Computed values

HfO₂ (Pca2₁, No. 29), H–Ti defect pair (Hᵢ–Ti(Hf)), charge 0, spin 1/2, about C1 symmetry, nucleus: O with 1 H at 0.97 Å, 1 Ti at 2.15 Å and 2 Hf at 2.25 to 2.29 Å, 2.15 Å from the atom with the most spin
functional: HSE06
remark: the electron may be partly the host's own
¹⁷O Fermi contact term: 2.97 MHz
anisotropic part b of the ¹⁷O hyperfine interaction (A∥ = a_iso + 2b): -1.25 MHz
¹⁷O nuclear quadrupole coupling e²Qq/h: -6.16 MHz
asymmetry parameter η: 0.13
site spin magnetisation (Voronoi-cell integration): 0.008 electrons
spin-up minus spin-down p occupation in the atom's PAW sphere: -0.002 electrons

amorphous SiO2 with 1.4 free OH per nm², etch step (*O)2Si(OH)2 + H2O(g) + H2O(g) → (*O)Si(OH)3 + *OH + H2O(g) (H2O breaking the Si-O back bond, with a second H2O as the proton's relay; once the site has reacted with 1 H2O), at the Si that starts bonded to O at 1.61, O at 1.63, O at 1.63 and O at 1.64 Å, whose 1.61 Å bond breaks, 1.45 nm² cell
functional: HSE06-D3(BJ)//r2SCAN+rVV10
remark: one patch of a glass that a learned potential made; one site of one small amorphous model; the surface is metastable, as it has a lower form
computed band gap of the thin slab before the reaction step, including surface states: 7.10 eV
E_HOMO (slab, before reaction, vs. vacuum): -8.76 eV
E_LUMO − E_vac of the slab before reaction: -1.67 eV
computed electronic gap of the thin product slab (surface states included, no gas-phase products present): 6.91 eV
E_HOMO − E_vac of the slab (after the step, any gaseous product desorbed): -8.76 eV
lowest unoccupied energy level of the slab relative to vacuum after the reaction step and removal of any gaseous product: -1.85 eV

wurtzite GaN (P63mc), Zn on Ga's site next to Zn on Ga's site, charge 0, spin 1, about Cs symmetry, nucleus: Ga with 4 N at 1.92 to 1.95 Å, 3.7 Å from the atom with the most spin, mean of 2 alike
functional: HSE06
remark: probably depends on the cell's size; the isotropic part lacks core polarization
⁶⁹Ga isotropic hyperfine coupling: -24.2 MHz
axial hyperfine coupling constant b of ⁶⁹Ga (with A∥ = a + 2b): 0.56 MHz

first saddle point for Ti-N bond cleavage in Ti(OH)₃-NHTi(OH)₃, a cluster model of an oxidised titanium nitride surface, by NH₃ in water, 3 further explicit waters, etchant at 1 mol/L, a path on which the metal first binds the new group; at this point: Ti-N forms
functional: B3LYP-D4/C-PCM
imaginary frequency magnitude: 90 1/cm
Ti-N distance (forming bond): 2.739 Å

TiN (Fm-3m, No. 225), vanadium diffusing interstitially
functional: r²SCAN
Bader charge on V at the saddle point: 0.98 e
m_V at the TS: 0 μ_B
V_rel (saddle point): 18.8 Å^3
nearest vanadium-nitrogen distance at the transition state: 1.84 Å
nearest vanadium-titanium distance at the transition state: 1.91 Å

RuAl (Pm-3m), randomly placed Pt atoms on Ru sites, 11.8 per 100 lattice sites, or 24% of the Ru sites
functional: PBEsol
Fermi-level DOS per atom: 0.53 states/(eV atom)

amorphous In-Ga-Zn oxide (In:Ga:Zn = 2:1:2), O atom (bonded to 2 In and 1 Zn; 2.52 Å from the defect) at an O vacancy holding one H (charge -1; as H on metal; the missing O was bonded to 3 In and 1 Ga; nearest metals Ga at 1.8 Å, In at 2.2 Å, In at 2.4 Å, In at 2.5 Å and Ga at 3.4 Å)
functional: LAK on r2SCAN geometries
remark: such values missed their lab check; a learned potential made the glass; it may ionize in a larger cell; metals trap two of the electrons, and in HSE06 such forms are almost never as stable as charge +1
oxygen-17 quadrupolar coupling C_Q: 3.94 MHz

single P adatom on uncoated AlN(10-10)
functional: r2SCAN+rVV10
remark: this method missed its lab check on barriers; the search for paths was incomplete; relaxed in another spin state, of nearly the same energy; assumes that the spin changes freely along the path
E_d (hopping, second easiest direction): 2.072 eV

the reaction Co(iPr-dad)2* → Co(CH3CH(CH3)NCHCNCH(CH3)CH3)(iPr-dad)* + H* on Co/Si-terminated CoSi(100) precovered with 14.1 Si per nm², 1.56 nm² cell, iPr-dad: 1,4-diisopropyl-1,4-diazabutadiene
functional: harmonic transition-state theory on RPBE//rev-vdW-DF2
remark: the surface itself rearranges; may be too fast, as any rise to the separated fragments isn't counted; the reactant is unbound in this method, so this means little
log10(k_f/s⁻¹) at 200 °C: 6.0
log10(k_f/s⁻¹) at 300 °C: 7.3
log10(k_f/s⁻¹) at 400 °C: 8.3

2×1-reconstructed Si(100) slab with both atoms of every dimer singly F-terminated, C atom (in C4F5; bonded to 2 F and C; C-F 1.31 Å, C-C 1.33 Å) of reacted hexafluorobutadiene (split into C4F5 (on Si) and F (on Si)), surface concentration Γ = 0.85 nm⁻²
functional: r2SCAN on r2SCAN+rVV10 geometries
remark: other products may be lower
ground-state Bader charge of C: 1.20 e
q_Bader(C) with the core hole (hole charge included): 0.28 e
screening electrons gained by the adsorbate with the core hole (Bader count, which overstates charge transfer): 0.18

Co (Fm-3m), free-standing 0.99 nm diameter [110] nanowire, 18 atoms per repeat
functional: RPBE on rescaled PBEsol geometries
remark: not checked against measurements
energy per atom relative to the bulk crystal at 0 K: 0.590 eV/atom
effective surface energy γ_eff at 0 K (excess energy per nominal area): 2.14 J m-2

Sn-doped tetragonal ZrO₂ (P42/nmc) with 6.25% of the cation sites substituted, Zr₃₀Sn₂O₆₄ SQS supercell, one configuration, matched to the polar phase's (111) plane at 0% biaxial strain, own lowest-energy orientation
functional: PBEsol
remark: the same calculation in r2SCAN+rVV10 missed its lab check
mean static dielectric constant at fixed strain: 57.0
static κ normal to the film at fixed strain, fourfold axis about 55° off the film normal: 59.9
smallest eigenvalue of the static ε_r tensor at zero strain change: 23.0
middle principal static relative permittivity at fixed strain: 68.7
largest eigenvalue of the static dielectric tensor at fixed strain: 79.2

4H-SiC (P6₃mc, No. 186), O–H defect pair (Oᵢ–Hᵢ), net magnetization 1 μB (q = 0), 0 μB (q = -1), metastable geometry for q = -1
functional: HSE06
remark: one charge is never the lowest (negative U); one charge would lose its carrier to a band; from an extrapolated curve; such values missed their lab check
relaxation energy in charge state -1, from the equilibrium geometry of charge state 0: 0.42 eV
Huang–Rhys S of the final charge state -1 after a vertical transition at the geometry of charge state 0: 9.2

gas-phase dissociative electron attachment e⁻ + SiCl2(NMe2)2 → SiCl2(NMe2) + NMe2⁻
functional: CCSD(T)//ωB97X-D3(BJ)
remark: not checked against measurements
thermochemical threshold at 0 K: 3.76 eV

a-Ga₂O₃, O atom (bonded to 2 Ga at 1.82 to 1.84 Å), sample 6, generated by quenching, no defect introduced
functional: LAK on r2SCAN geometries
remark: such values missed their lab check; a learned potential made the glass; the sign means little, as η is near 1
oxygen-17 quadrupolar coupling C_Q: -5.08 MHz

α-In₂Se₃-type monolayer Al₂Se₂Te (Se-Al-Te-Al-Se, bottom to top), uniform P reversal with clamped lattice, initial state with the 4-coordinated metal below and the 6-coordinated metal above, s the all-atom path length
functional: r2SCAN+rVV10
remark: not checked against measurements
vertical position of the middle anion relative to the mean of the two metal heights (positive up) at s = 0.3 Å: 0.37 Å
vertical position of the middle anion relative to the mean of the two metal heights (positive up) at s = 0.61 Å: 0.35 Å
vertical position of the middle anion relative to the mean of the two metal heights (positive up) at s = 0.93 Å: 0.31 Å
vertical position of the middle anion relative to the mean of the two metal heights (positive up) at s = 1.25 Å: 0.26 Å
vertical position of the middle anion relative to the mean of the two metal heights (positive up) at s = 1.51 Å: 0.21 Å
vertical position of the middle anion relative to the mean of the two metal heights (positive up) at s = 1.91 Å: 0.12 Å

non-polar orthorhombic (Pbcn) HfO2 with Y on 6.25% of the cation sites and compensating vacancies on 1.56% of the O sites, with the dopants filling adjacent cation planes in turn, normal to the polar phase's c axis, Hf₃₀Y₂O₆₃ periodic cell, no epitaxial constraint, relaxed lattice
functional: HSE06 on r2SCAN+rVV10 geometries
remark: not checked against measurements
computed E_g (counting any defect levels): 5.24 eV

a-In–Ga–Zn–O with cation ratio In:Ga:Zn = 1:1:2, Ga atom (bonded to 4 O; 3.38 Å from the defect) at an O vacancy holding one H (charge -1; as H on metal; the missing O was bonded to 2 Ga and 1 Zn; nearest metals Ga at 1.5 Å, Ga at 1.7 Å, Zn at 2.1 Å, Zn at 3.2 Å and Zn at 3.4 Å)
functional: r²SCAN
remark: such values missed their lab check; a learned potential made the glass; metals trap two of the electrons, and in HSE06 such forms are almost never as stable as charge +1
NQCC C_Q for Ga-71: 7.2 MHz
electric field gradient asymmetry parameter: 0.63

O vacancy with added H near the interface of SiO2 on the polar faces of 4H-SiC (model 3), in a-SiO₂ 0.8 Å from interface 1, the Si-face 4H-SiC(0001)/a-SiO₂ interface
functional: r²SCAN
remark: one site in one model; one charge is only metastable; the passivant doesn't stay bonded at the defect; the same calculation in HSE06 missed its lab check
(+3/+1) charge transition level above the VBM of 4H-SiC: -1.34 eV

third transition state in the aqueous cleavage of the Ge-Ge bond of Ge(GeH3)(OH)2-GeH3 (a cluster model of germanium) by F⁻, 4 further explicit waters, etchant at 1 mol/L, associative path; at this point: H transfer
functional: ωB97M-V/SMD//B3LYP-D4
IAO-derived charge of the germanium center: 1.35 e
IAO partial charge of the leaving germanium atom: -0.10 e

a-In₂O₃, O atom (neighbours In at 2.10 Å (which has 6 O), In at 2.15 Å (6 O), In at 2.18 Å (5 O), In at 2.45 Å (6 O); 2.57 Å from the defect) at interstitial H (charge -1; as H on metal; nearest metals In at 1.9 Å, In at 2.0 Å, In at 2.8 Å, In at 3.3 Å and In at 3.6 Å)
functional: r2SCAN ΔSCF
remark: not checked against measurements; a learned potential made the glass; usually not the lowest form at this charge; without the cell's charged background, about 0.2 eV higher per unit of positive charge
E_B(O 1s) − ⟨E_B(O 1s, defect-free film)⟩: -0.69 eV

gas-phase oxidative-addition pathway from Rh(CH₂CHCH₂)(CO) + N₂H₄ to Rh(CH₂CHCH₂)(NH₂)₂(CO)
functional: PBE0-D3(BJ)//ωB97X-D3(BJ)
remark: the same calculation in ωB97M-V missed its lab check on transition metals' reaction enthalpies; a species has a lower, rearranged form
molar reaction enthalpy Δ_rH at T = 298 K: -99.8 kJ mol⁻¹

LaF₃(0001), reaction La(tfac)3* → La vacancy + La(tfac)3(g) (tfac = trifluoroacetylacetonate) at a top La atom (originally bonded to 9 F), lateral cell area of 1.33 nm²
functional: rev-vdW-DF2//r2SCAN+rVV10
remark: not checked against measurements; a state may be metastable
energy cost of releasing the etch product from the surface into the gas phase: 3.98 eV

HfO₂:(Mg,Mo) in the polar Pca2₁ phase, on 6.25% and 6.25% of cation sites respectively, zero external stress, random alloy modelled by one Hf₂₈Mg₂Mo₂O₆₄ SQS
functional: LDA
remark: not checked against measurements
bulk modulus (Voigt–Reuss–Hill average): 217 GPa
G_VRH: 110 GPa

wurtzite BeO (P6₃mc, No. 186), Be-site Gd
functional: DD-RSH-CAM
remark: the host's gap may be too wide; this method missed its lab check; 4f levels left out
acceptor level (0/-) above E_v: 9.61 eV
acceptor level (0/-) below E_c: 2.06 eV
double acceptor level (-/2-) above E_v: 9.96 eV
double acceptor level (-/2-) below E_c: 1.70 eV
triple acceptor level (2-/3-) above E_v: 10.27 eV
triple acceptor level (2-/3-) below E_c: 1.39 eV

wet-etch step in which liquid water breaks the Si-C bond of SiF₃-CH(SiH₃)₂ (cluster model for SiC or SiCO), model with 3 extra explicit waters, reacting associatively in pure water
functional: r2SCAN-D4/SMD//B3LYP-D4
remark: this method missed its lab check; a structure keeps a stray imaginary mode
Gibbs free energy of the product complex relative to the separated reactants at 25 °C: -63.1 kJ mol⁻¹

wz-ZnO with a cation-site Co concentration of 4.17%, zero external stress, random alloy modelled by one Zn₄₆Co₂O₄₈ SQS
functional: r2SCAN+rVV10
volume per cation site: 23.41 Å^3
unit-cell c/a ratio: 1.611
mean wurtzite u value: 0.3795
net cell spin moment with initial moments aligned parallel: 6 μ_B

amorphous In-Ga-Zn oxide (In:Ga:Zn = 1:4:1), O atom (bonded to 3 Ga; 1.70 Å from the defect) at an O vacancy holding two H (charge +2; as one H on metal and a hydroxyl; the missing O was bonded to 3 Ga; nearest metals Ga at 1.5 Å, Zn at 2.9 Å, Ga at 3.0 Å, Ga at 3.0 Å and Ga at 3.0 Å)
functional: r²SCAN
remark: such values missed their lab check; a learned potential made the glass; includes a lasting rearrangement of the glass; the sign means little, as η is near 1
oxygen-17 quadrupolar coupling C_Q: -4.14 MHz
electric field gradient asymmetry parameter: 0.94

gaseous InMe(NHtBu), name: (tert-butylamido)(methyl)indium
functional: binary-encounter-Bethe (BEB) theory on G0W0 levels//ωB97X-D3(BJ)
remark: this method missed its lab check
maximum total electron-impact ionization cross section: 22.8 Å²

Ru(0001) with no preadsorbed species, band of the symmetric N-H stretch of NH2 bonded to two Ru (one mode per cell) at the reacting site before the step NH2* → NH* + H* (earlier: NH2 is adsorbed alone), lateral cell size 1.0 nm²
functional: rev-vdW-DF2
remark: such values missed their lab check in r2SCAN+rVV10
harmonic wavenumber: 3296 1/cm

migration of tin in the plane of the coincidence interface between Ir(111) and the Ti-terminated (111) face of TiN, near-coincidence 16:13 cell, rotated through 13.9°, TiN layer under 0.8% and 0.8% in-plane strain
functional: r²SCAN
remark: this method missed its lab check; an idealized interface; metastable, as the host can rebuild around the defect
migration barrier of the Sn_Ir–V_Ir complex in the [-101] direction: 2.60 eV
migration barrier of the Sn_Ir–V_Ir complex in the [1-21] direction: 2.60 eV

OH* dissociation step to H* + O* on RhAl(110), Al/Rh termination, 8.9 O per nm² precoverage, simulation cell of 1.01 nm² in the surface plane
functional: optB88-vdW//rev-vdW-DF2
remark: the same calculation in rev-vdW-DF2 missed its lab check on clean surfaces' barriers; the surface itself rearranges; the layer rearranges into a higher form than its reference, and a lower one may exist; the barrier may be too high, as the path starts above the reactants' lowest state; may include a further rebuilding of the surface
reverse activation barrier from the separately adsorbed products: 1.11 eV